Simulation summary

Br6Cs2Np in #225, (111) face, 6.3 Å slab
functional: HSE06
total magnetic moment per atom: 0.33 μB per atom

CrN5Nb4 in #87, (001) face, 6.5 Å slab
functional: r²SCAN+rVV10
total magnetic moment per atom: 0.34 μB per atom

O8SrV3 in #12, (110) face, 9.3 Å slab
functional: r2SCAN
total magnetic moment per atom: 0.08 μB per atom

α-Sr2VO4 in I4/mmm, (100) surface, 7.6 Å film
functional: r2SCAN
total magnetic moment per atom: 0.14 μB per atom